Simulation summary

At the optB88-vdW//rev-vdW-DF2 level, the dissociation of adsorbed MoF6 into adsorbed MoF5 and F on B-precovered Mo(110) (23.2 B atoms per nm²) (1.12 nm² cell) (remark: the same calculation in rev-vdW-DF2 missed its lab check on clean surfaces' barriers; a ligand has nearly left the adsorbed molecule; only an estimate, as no saddle converged) shows a reverse activation barrier from the separately adsorbed products of 1.74 eV.

According to r2SCAN+rVV10//rev-vdW-DF2, the RhCl dissociation step (RhCl(a) → Rh(a) + Cl(a)) on Rh(211) with an existing oxygen adlayer of 7.5 atoms/nm² (1.07 nm² cell) (remark: the same calculation in rev-vdW-DF2 missed its lab check on clean surfaces' barriers; the barrier may be far too high, as the path may not begin at the reactant's lowest pose; the surface itself rearranges; the layer rearranges into a higher form than its reference, and a lower one may exist; the slab's lower magnetic state isn't used) has a reverse activation barrier from the separately adsorbed products of 0.49 eV and a transition-state destabilisation relative to the clean surface, both energies referenced to the gas (positive = less stable) of 1.26 eV.